r2SCAN predicts that chromium rhodium selenide (CrRh2Se4) [C2/m, no. 12] has a log moment slope with log volume of 0.59 and a hydrostatic bulk modulus of 74.3 GPa.